ordered In0.25Al0.75As (P-43m), Cr interstitial defect, ordered alloy
functional: DD-RSH-CAM
nearest-neighbor Cr-As distance (charge state +2): 2.54 Å
nearest-neighbor Cr-As distance (charge state +1): 2.60 Å
nearest-neighbor Cr-As distance (charge state 0): 2.59 Å